DFT results

According to HSE06, interstitial Si in As2Se3 (C2/m) (with the pure elements as reservoirs) (remark: a lower state may be missing; not checked against measurements) has a formation energy with Fermi level in mid gap of 0.30 eV, a most stable charge with Fermi level in mid gap of 2 e, a formation energy with Fermi level at valence band top (charge +4) of -0.90 eV, a formation energy with Fermi level at valence band top (charge +2) of -0.72 eV and a formation energy with Fermi level at valence band top (charge 0) of 0.84 eV. According to r2SCAN with HSE06 band edges, a Ge-on-Ti substitution (GeTi) in rhombohedral barium titanium oxide (chemical potentials referenced to the elemental phases) (remark: not checked against measurements) has a formation energy with Fermi level in mid gap of 5.36 eV and a most stable charge with Fermi level in mid gap of 0.00 e. At the rev-vdW-DF2 with HSE06 band edges level, Mg on Hf's site in HfO2 (Pca21) (with the pure elements as reservoirs) (remark: not checked against measurements) shows a formation energy with Fermi level in mid gap of 3.48 eV and a most stable charge with Fermi level in mid gap of -2 e. At the r2SCAN with HSE06 band edges level, an interstitial Ru atom (Ru_i) in polar orthorhombic zirconium oxide (under the most favourable growth conditions for the dopant, Δμ_Ru = 0 eV relative to the elemental phase) (remark: a lower state may be missing; not checked against measurements) shows a formation energy with Fermi level in mid gap of 4.08 eV. According to HSE06, a W-on-Mo substitution (WMo) in 2H-molybdenum(IV) sulfide (chemical potentials referenced to the elemental phases) (remark: a hybrid suits this metal reservoir poorly; not checked against measurements) has a formation energy with Fermi level in mid gap of 0.16 eV, a most stable charge with Fermi level in mid gap of 0.00 e and a formation energy with Fermi level at valence band top (charge 0) of 0.16 eV. According to rev-vdW-DF2 with HSE06 band edges, As on N's site in InAl7N8 (Cm) (an ordered alloy, on the 2a site with 4 Al neighbours at a mean 1.94 Å, with the pure elements as reservoirs) (remark: not checked against measurements) has a formation energy with Fermi level in mid gap of 4.20 eV and a most stable charge with Fermi level in mid gap of 0.00 e. According to r2SCAN with HSE06 band edges, a substitutional F atom (FC) in diamond (carbon) (chemical potentials referenced to the elemental phases) (remark: not checked against measurements) has a formation energy with Fermi level in mid gap of 6.73 eV and a most stable charge with Fermi level in mid gap of 0.00 e. At the r2SCAN+rVV10 with HSE06 band edges level, an interstitial Na atom (Na_i) in ordered In0.75Al0.25As (P-43m) (ordered structure, atoms exchanged with the bulk elements) (remark: a lower state may be missing; not checked against measurements) shows a formation energy with Fermi level in mid gap of -0.34 eV and a most stable charge with Fermi level in mid gap of 1 e. At the HSE06 level, a Zr-on-Cd substitution (ZrCd) in wurtzite cadmium selenide (P63mc) (chemical potentials referenced to the elemental phases) (remark: a hybrid suits this metal reservoir poorly; not checked against measurements) shows a formation energy with Fermi level in mid gap of -1.49 eV, a most stable charge with Fermi level in mid gap of 2 e, a formation energy with Fermi level at valence band top (charge +2) of -3.07 eV and a formation energy with Fermi level at valence band top (charge +1) of -1.62 eV. According to r2SCAN+rVV10 with HSE06 band edges, As on Ga's site in zinc-blende GaSb (F-43m) (with the pure elements as reservoirs) (remark: an unsure finite-size correction; not checked against measurements) has a formation energy with Fermi level in mid gap of 1.80 eV and a most stable charge with Fermi level in mid gap of 0.00 e. According to r2SCAN with HSE06 band edges, an interstitial H atom (H_i) in c-boron nitride (chemical potentials referenced to the elemental phases) (remark: not checked against measurements) has a formation energy with Fermi level in mid gap of 4.17 eV and a most stable charge with Fermi level in mid gap of 1 e. According to HSE06, interstitial Ti in wurtzite InN (P63mc) (with the pure elements as reservoirs) (remark: an unsure finite-size correction; a lower state may be missing; a hybrid suits this metal reservoir poorly; not checked against measurements) has a formation energy with Fermi level in mid gap of -2.33 eV, a most stable charge with Fermi level in mid gap of 4 e and a formation energy with Fermi level at valence band top (charge +4) of -3.68 eV.